{"formula": "kesterite-type ZnCu2GeS4", "case": "substitutional arsenic impurity at the germanium site, 1/4 substitution", "xc": "r2SCAN meta-GGA", "cell parameter a [Å]": 5.330, "length of lattice vector c [Å]": 10.55, "doped-site bond distance d_avg, averaged over the 4 nearest neighbours [Å]": 2.376, "ΔV/V (per-atom volumes) [%]": 1.110}
{"formula": "BaSrMgAs2", "sg": "Cmc21", "xc": "HSE06 hybrid DFT", "cell parameter a [Å]": 4.539, "b [Å]": 17.52, "length of lattice vector c [Å]": 7.685, "ρ_calc [g/cc]": 4.338, "mean nearest-neighbor separation [Å]": 2.898, "shortest interatomic distance d_min [Å]": 2.680}